Calculated properties

When an In5GaAs6(010) slab (space group No. 8) (6.5 Å thick film) is calculated with PBE, the CBM depth below vacuum is 4.28 eV.
We ran PBE on wurtzite AlAs (space group P63mc) and found that its unit-cell parameter a is 4.042 Å, its c-axis length is 6.642 Å, its theoretical density is 3.602 g/cc, its average distance from each atom to its closest neighbor is 2.478 Å and its average distance from As to its 4 nearest neighbors is 2.480 Å. Experiment gives AlAs (zincblende, F-43m) a density of 3.76 g/cm³.
We ran PBE on an AuCuSn2(010) slab (space group No. 44) (10.5 Å thick film) and found that its surface energy per unit area is 0.92 J m⁻².
When ZrGeSi (space group No. 22) is calculated with r²SCAN, the DOS within ~0.4 eV of EF is 0.323 states/eV per atom.
When Sb2Se2Te (space group No. 160) is calculated with optB88-vdW (remark: doubtful: it includes the strain energy of another functional's geometry), the formation energy is -0.22 eV per atom.
When a sheet of Al6Te2SSe3 is calculated with HSE06+D3(BJ) (remark: doubtful), the ionization potential is 6.19 eV.
We ran PBE on a neutral vacancy on the In sublattice (V_In) in CuInSn2O6 (space group No. 146) (40-atom supercell) and found that its average displacement of first-nearest-neighbor atoms away from the defect site is 0.125 Å and its largest displacement of a host atom is 1.170 Å.
We ran PBE+D3 on a substitutional Bi impurity at the Se site (Bi_Se) in Cd3S2Se (space group No. 5) (1 of 4 replaced) (remark: doubtful) and found that its total magnetic moment per cell is 0.257 Bohr magnetons and its max. atomic spin moment ms is 0.055 Bohr magnetons.